The reaction PHC(CH3)3* → PC(CH3)3* + H* (decomposition of an adsorbed fragment; the group's H moves to a surface Si atom that is three or more bonds from its site, and its P atom bonds to a surface Si atom that is two bonds from its site) at the two atoms of one dimer (Si-PHC(CH3)3 and Si-H) on otherwise clean Si(001)-2×1 (2.36 nm² cell) was studied in RPBE//r2SCAN+rVV10 (remark: r2SCAN+rVV10 missed its lab check on barriers), where its E<sub>act</sub> equals 0.73 eV and its activation energy for the back reaction equals 1.02 eV.

Within ωB97M-V//r2SCAN+rVV10, the reaction N-H* + SiMe3(NMe2) → N-SiMe3* + HNMe2 (SiMe3(NMe2) = (dimethylamino)trimethylsilane) on α-cristobalite SiO<sub>2</sub>(101) slab terminated with NH<sub>2</sub> at 4.9 groups/nm² (surface cell area 1.63 nm²) (remark: r2SCAN+rVV10 missed its lab check on barriers; the slab has a lower form; the surface is metastable, as it has a lower form) is found to have a surface reaction barrier starting from the adsorbed state of 1.37 eV and a saddle-point energy relative to the isolated reactants of 0.69 eV.